DFT results

compound; symmetry; theory; remark; formation energy from the elements [eV atom⁻¹]; lab value
Rh3Pb2S2; R-3m, no. 166; optB88-vdW; -; -0.45; -
In7GaAs6Sb2; Pm, no. 6; PBE+D3(BJ); doubtful: it includes the strain energy of another functional's geometry; -0.15; -
Pr11Mn4Hg9; Cmmm; PBE; -; -0.21; -
Ni9Cu3O16; P-4m2, no. 115; PBE+U; -; -1.00; -
Mo7Ir3; P3m1; PBEsol; -; 0.04; -
VNbCSi; R3m, no. 160; SevenNet-l3i5 (machine-learned potential); -; -0.52; -
Zn5SSe2Te2; R3m, no. 160; optB88-vdW; -; -0.55; -
Fe3Co2Mn; Cmmm, no. 65; PBEsol; doubtful: it includes the strain energy of another functional's geometry; 0.06; -
fluorite-type barium fluoride; -; r2SCAN; -; -4.15; formation enthalpy -1207.6 kJ/mol (298 K)
lithium fluoride (LiF); F-43m, no. 216; LDA; -; -3.16; LiF (rock salt, Fm-3m): formation enthalpy -146 kcal/mol, or -3.17 eV/atom
HgZnS2; P3m1; MACE-MPA-0+D3(BJ) (machine-learned potential); -; -0.50; -
HfSiC2; R3m, no. 160; PET-OMAD-S+D3(BJ) (machine-learned potential); -; 0.00; -
CdIn2SnO6; P-3m1, no. 164; r2SCAN+D3(BJ); -; -1.59; -
cubic perovskite lead metastannate; Pm-3m, no. 221; MACE-MPA-0 (machine-learned potential); -; -1.50; -
In4Te2SeS; P3m1, no. 156; PBE+D3(BJ); -; -0.37; -
ScInSi2O7; C2/c, no. 15; LDA; doubtful: it includes the strain energy of another functional's geometry; -3.08; -
Au3PdSn4; P-3m1, no. 164; MACE-MPA-0 (machine-learned potential); -; -0.27; -
LaNbO4; P-4m2; PBE; -; -2.79; -
YCo9In2; P4/mbm; PBE; -; -0.06; -
InAlN2; Cm, no. 8; PBE; -; -0.54; -
Ga2Al2AsSb3; P-4m2, no. 115; r2SCAN; doubtful: it includes the strain energy of another functional's geometry; -0.29; -
MnFe3; P4/mmm, no. 123; AM05; doubtful: it includes the strain energy of another functional's geometry; 0.05; -
B2 CoFe; Pm-3m; PBE; -; -0.06; -
BaTiN2; P-6m2, no. 187; PBE; -; 0.13; -